formula  space group  system  functional  remark  result  observed
TiTaNb2C3  R3m  -  HSE06  -  DOS near EF (about ±0.4 eV) 0.336 states/eV per atom  -
Au8NbTa3  Immm  -  HSE12s  -  DOS near EF (about ±0.4 eV) 0.243 states/eV per atom; mixing enthalpy with respect to P6/mmm NbAu2 and P6/mmm TaAu2 -2.931 meV per atom  -
CrCu4Se4  I-42m  W_Cr, substituted fraction x = 1/4  vdW-DF-C09  -  DOS near EF (about ±0.4 eV) 0.429 states/eV per atom; spin polarisation in the vicinity of the Fermi level 81.03 %; total magnetization of the cell 7.998 μB; maximum atom-resolved spin moment 2.734 μB  -
Cu3Ti3Ta  P6mm  -  PBEsol  -  DOS near EF (about ±0.4 eV) 1.179 states/eV per atom; G_VRH 60.51 GPa; Hill-averaged Young's modulus 160.6 GPa; frequency of the highest optical mode at Γ in the computed cell 325.4 cm-1; mixing enthalpy with respect to P6/mmm Ta4Cu3 and P6/mmm Ti4Cu3 13.35 meV per atom; VRH Poisson's ratio 0.327  -
PdSrF6  R-3  O_F, substituted fraction x = 1/24  SevenNet-l3i5 (machine-learned potential)  -  substitutional energy 2.89 eV  -
Zn4CdSeTe4(100) surface  Imm2  thickness t = 4.3 Å  HSE06  -  surface energy σ 0.21 J/m^2  -
Y3Cu4Si2Ge2  Cm  -  r²SCAN  -  average distance from Si to its 3 nearest neighbors 2.468 angstrom; average distance from Ge to its 3 nearest neighbors 2.502 angstrom  -
In5N2As2Sb(11-20) surface  R3m  thickness t = 4.0 Å  r²SCAN  -  calculated E_gap 1.56 eV  -
PdCo3Ti4(11-20) surface  R-3m  thickness t = 8.5 Å  r²SCAN  doubtful  work function φ 4.03 eV  -
InAlN2  Cm  -  HSE06  -  calculated E_gap 1.72 eV  Al0.5In0.5N (alloy, wurtzite, P63mc): optical gap = 2.56 eV (film, sputtered on sapphire, degenerate n-type 10^20-10^21 cm-3, Burstein-Moss shifted)
B5PAs2Sb2  Imm2  neutral O_i, 50-atom host supercell  r²SCAN  -  calculated largest Eg near the Fermi energy 0.629 eV; calculated E_gap (HOMO-LUMO) 0.629 eV  -
Ni5Si  Pmmn  neutral V_Ni (site 2 of 3), in the nickel-rich limit, using a cell of 24 atoms  MACE-MPA-0 (machine-learned potential)  -  E_form 1.21 eV  -
Pt6CaB2  P6/mmm  -  PET-OMat-S (machine-learned potential)  -  lowest Γ-point phonon frequency excluding acoustic modes (imaginary reported as negative) 75.03 cm-1  -
Ni3GeSi2(001) surface  P21/m  thickness t = 7.9 Å  SevenNet-0 (machine-learned potential)  -  surface energy σ 1.20 J/m^2  -
CaMgNi2In4  Amm2  Zr substituting for Ca, 1 in 4  PET-MAD-S 1.6 (machine-learned potential)  -  substitutional energy 0.37 eV  -
InGa3PSb3  R3m  Ge substituting for Ga, 1 in 12  r²SCAN  -  lattice parameter a 8.607 angstrom; cell length c 10.53 angstrom; mean dopant-site bond length (CN = 4) 2.651 angstrom; relative change in volume per atom 0.770 %  -
ThC  -  (001) surface slab, ~8 Å thick, outermost Th replaced by Y  PBEsol  -  DOS near EF (about ±0.2 eV) 0.758 states/eV per atom  -
Tl2HSBr(100) surface  P21/m  thickness t = 6.0 Å  N12  -  E_vac − E_VBM 4.76 eV  -
RuB2  Pmmn  (100) surface, 4.3 Å film  r2SCAN+rVV10  -  DOS near EF (about ±0.2 eV) 0.364 states/eV per atom  -
CsCdTlCl6  P312  (11-20) surface, 13.6 Å film  HISS  -  calculated smallest valence-to-conduction band gap at the same k-point 4.002 eV  -
CoMoNb2(110) surface  Fm-3m  thickness t = 6.6 Å  r²SCAN  -  DOS near EF (about ±0.2 eV) 0.900 states/eV per atom; spin polarisation in the vicinity of the Fermi level -9.50 %; maximum atom-resolved spin moment 1.736 μB  -
Au2YbSi2(100) surface  I4/mmm  thickness t = 10.6 Å  r2SCAN+SOC  -  calculated E_gap 0.00 eV  -
Ni2SiO4  Fd-3m  Ag substituting for Ni, 1 in 8  r2SCAN+rVV10  doubtful: the moment doesn't fit the electron count, so bands are partly filled on this k-mesh  total magnetization of the cell 14.88 μB; maximum atom-resolved spin moment 1.665 μB  -
MnTa4Si(101) surface  P4/mcc  thickness t = 5.8 Å  PBEsol  -  work function φ 4.31 eV  -
Sn3InPd4Ba2  C222  Zn_Pd (site 2 of 3), substituted fraction x = 1/12  PBEsol  -  substitutional energy 0.68 eV  -
Co5Ir3  I4/mmm  neutral V_Co (next to 6 Co and 6 Ir), 32-atom host supercell  r²SCAN  -  DOS near EF (about ±0.4 eV) 1.013 states/eV per atom; spin polarisation in the vicinity of the Fermi level -38.22 %; total magnetization of the cell 47.67 μB; maximum atom-resolved spin moment 2.143 μB  -
Sn4La3Ca3  Amm2  Zr_La (site 1 of 2), substituted fraction x = 1/9  r2SCAN+D3(BJ)+SOC  doubtful: it includes the strain energy of another functional's geometry  substitutional energy 1.62 eV  -
GaPtCoTi  -  (100) surface slab, around 10 Å in thickness  BEEF-vdW  -  work function φ 4.45 eV  -
VSiO3  C2/c  -  PBEsol  not the ground state  maximum atom-resolved spin moment 2.356 μB  -
InAuCo  P3m1  -  PBEsol  without LO-TO splitting  highest optical phonon frequency at Γ 184 cm-1  -
SnTi2Ca2O8  C2/m  -  HSE06  -  calculated E_gap 4.73 eV  -
perovskite TaKO3  -  Ir_Ta, substituted fraction x = 1/7  optB88-vdW  -  total magnetization of the cell 2 μB; maximum atom-resolved spin moment 0.943 μB  -